Simulation summary

formula & symmetry & case & theory & result \\
\hline
RuFeIr$_{4}$ & Pmmm & neutral Fe monovacancy, periodic cell with 36 atoms & DFT-r2SCAN & electronic density of states near the Fermi level (within about 0.4 eV) 0.963 states/eV per atom; spin polarization near E$_{F}$ -2.62 %; net spin magnetisation per cell 13.93 μ_B; largest atomic spin magnetic moment 3.132 μ_B \\
Hf$_{3}$MoC$_{4}$ & P$\bar{1}$ & - & DFT-HSE06 & electronic density of states near the Fermi level (within about 0.4 eV) 0.259 states/eV per atom \\